formula	space group	system	functional	result
GaIn2P3	P3m1	-	DFT-PBE	calculated density 4.418 g/cm3; mean nearest-neighbour distance 2.479 Å; unit-cell parameter a 4.109 Å; length of lattice vector c 20.17 Å; average P-site bond length (4 nearest neighbors) 2.519 Å
Co4Fe5Pd	P4/mmm	-	DFT (LDA)	total magnetic moment per atom 2.04 μB per atom
AuSe2Tl	I-4m2	+1% isotropic strain within the (001) plane	DFT (r2SCAN)	DOS near EF (about ±0.2 eV) 0.754 states/eV per atom; mean Fermi velocity ⟨vF⟩ 3.904 10⁵ m/s; energy difference ΔE with respect to the unstrained lattice 0.501 meV per atom; average in-plane normal stress (+ tensile, − compressive) 0.195 GPa
YInAlN3	P-3m1	P-3m1 order with 33% unlike pairs	DFT (r2SCAN)	effective mass of electrons 0.49 m0
B4Re	Immm	+1.5% isotropic strain within the (010) plane	DFT-PBE	DOS near EF (about ±0.2 eV) 0.217 states/eV per atom; energy difference ΔE with respect to the unstrained lattice 7.821 meV per atom; average in-plane normal stress (+ tensile, − compressive) 10.23 GPa
CuPt	Pm-3m	-	MEAM (force field)	total-energy difference E − E_Cmmm 33.61 meV per atom
HgZnSeTe	R3m	-3% biaxial strain in the (10-10) plane	r²SCAN+rVV10	energy difference ΔE with respect to the unstrained lattice 13.72 meV per atom; average in-plane normal stress (+ tensile, − compressive) -2.511 GPa
MoNbSe8W2	P3m1	-2.4% isotropic strain within the (0001) plane	GFN1-xTB (tight binding)	V/N 18.0 A^3/atom
CCrHfN	R3m	lattice fixed to that of HfWCN	DFT-PBE	computed energy gap 0.00 eV
C2GaN	P2221	-	DFT-PBEsol	effective mass of electrons 0.57 m0
GaIn2Sb3	P3m1	-	DFT (LDA)	C33 94.07 GPa; C44 22.43 GPa; Poisson's ratio νH in the Hill approximation 0.281; empirical-model Hv 3.765 GPa; polycrystalline longitudinal sound velocity 3.764 km s⁻¹; polycrystalline shear wave velocity 2.075 km s⁻¹
GaIn2S3Se	P3m1	at a pressure of 6 GPa	r²SCAN+rVV10	DOS near EF (about ±0.2 eV) 0.463 states/eV per atom